DFT results

When C5H5ClIN (P21/m, monoclinic) (-2.25% [001] uniaxial strain, lateral dimensions fixed) is calculated with r²SCAN+D3(BJ) (remark: doubtful), the conduction-band effective mass is 2.54 mₑ. We ran DFT-PBEsol on Al1 F6 Na3 (I4/mmm, tetragonal) (under 20 GPa) and found that its conduction-band effective mass is 0.59 mₑ. When eriochalcite (H4CuO2Cl2) (under 2.5 GPa) is calculated with LDA+U (remark: doubtful), the conduction-band effective mass is 2.12 mₑ. When C1 S2 (P42/mnm, tetragonal) (under 0.5 GPa) is calculated with PBEsol+D3(BJ), the conduction-band effective mass is 0.82 mₑ. We ran optB88-vdW on C6H18AlCl3N2 (Pnma, orthorhombic) (ε_[100] = -1%, uniaxial) (remark: doubtful: the result may have an error that comes from the set-up or the analysis) and found that its conduction-band effective mass is 1.38 mₑ. We ran DFT-PBEsol on cubic double perovskite Pb2ScNbO6 and found that its conduction-band effective mass is 0.27 mₑ. When Al1 Ga2 N4 Sc1 (I-4, tetragonal) is calculated with r²SCAN-L, the conduction-band effective mass is 0.42 mₑ. We ran rVV10 on C1 O2 (P42/mnm, tetragonal) (under 4 GPa) (remark: doubtful: two programs disagree under rVV10) and found that its conduction-band effective mass is 0.97 mₑ. When Ge2S3H2 (R-3) (-0.75% biaxial strain in the (0001) plane) is calculated with r²SCAN+D3(BJ), the conduction-band effective mass is 0.73 mₑ. When Cl3 Cs1 (R-3m, rhombohedral) is calculated with DFT-PBEsol, the conduction-band effective mass is 1.85 mₑ. We ran DFT-PBEsol on HgPb4Se5 (R-3m) (remark: doubtful: the gap is so narrow that the bands may be inverted) and found that its conduction-band effective mass is 0.12 mₑ. When CH4N2Te (P21212, orthorhombic) (under 0.5 GPa) is calculated with r²SCAN+D3(BJ) (remark: doubtful), the conduction-band effective mass is 1.31 mₑ. When ordered AlP0.5Sb0.5 (I-42d, tetragonal) (ε_[100] = -1.6%, uniaxial) is calculated with GLLB-SC, the conduction-band effective mass is 0.34 mₑ. We ran r²SCAN+D3(BJ) on C40H24S2 (P-1, triclinic) (under 1 GPa) and found that its conduction-band effective mass is 0.71 mₑ. We ran mBJ on BaAl2HfO6 (P4/mmm) and found that its conduction-band effective mass is 0.69 mₑ. We ran r²SCAN+D3(BJ) on C16H11IO (P1, triclinic) (under 1 GPa) and found that its conduction-band effective mass is 2.52 mₑ. We ran vdW-DF-cx on CaPb2Hf3O9 (Cmmm) (at 1.5 GPa) and found that its conduction-band effective mass is 0.56 mₑ. We ran DFT (r2SCAN) on Sr3V2O8 (R-3m) (-1.5% uniaxial strain along [1-100]) (remark: doubtful) and found that its conduction-band effective mass is 2.18 mₑ. We ran rVV10 on C4H21NO6 (P21/m) (at 2 GPa) and found that its conduction-band effective mass is 0.88 mₑ. When O8 Pb3 Sb2 (C2/m, monoclinic) ((001)-plane biaxial strain: -3%) is calculated with r²SCAN+rVV10, the conduction-band effective mass is 0.46 mₑ. When B4 Mg1 (Pnma, orthorhombic) (+3.6% biaxial (001) strain at constant perpendicular cell length) is calculated with DFT (r2SCAN) (remark: doubtful: the gap is so narrow that the bands may be inverted), the conduction-band effective mass is 0.43 mₑ. When Ga2 Te5 (I4/m, tetragonal) is calculated with SCAN, the conduction-band effective mass is 0.19 mₑ. We ran r²SCAN+D3(BJ) on Ga1 N2 Y1 (P-3m1, trigonal) and found that its conduction-band effective mass is 0.24 mₑ. When WSe2 (P-6m2) (+1.8% shear strain between [11-20] and [1-100]) is calculated with GFN1-xTB (tight binding) (remark: doubtful), the conduction-band effective mass is 0.63 mₑ. When At1 I3 Si1 (Pmn21, orthorhombic) is calculated with mTASK, the conduction-band effective mass is 2.32 mₑ. When C2H18CdN2O12S2 (P-1, triclinic) ((001)-plane biaxial strain: +0.8%) is calculated with rVV10, the conduction-band effective mass is 0.81 mₑ. When Bi1 Ca2 Nb1 O6 (C2/m, monoclinic) is calculated with DFT-PBEsol, the conduction-band effective mass is 0.47 mₑ. When H1 I2 Sc1 (R3m, rhombohedral) is calculated with r²SCAN+D3(BJ), the conduction-band effective mass is 1.07 mₑ. We ran DFT (LDA) on Ge2ZnO3 (P21/m) and found that its conduction-band effective mass is 1.69 mₑ. We ran hybrid DFT (HSE06) on Hf1 S7 Se1 Sn3 (R3m, rhombohedral) (-2.4% biaxial (0001) strain at constant perpendicular cell length) and found that its conduction-band effective mass is 0.37 mₑ. When FeNb2S6 (Cm) is calculated with HSE06+D3 (remark: doubtful), the conduction-band effective mass is 0.80 mₑ. We ran GLLB-SC on Mg2 Pb2 S1 Se3 (P4mm, tetragonal) ((110)-plane biaxial strain: +1.5%) and found that its conduction-band effective mass is 0.24 mₑ.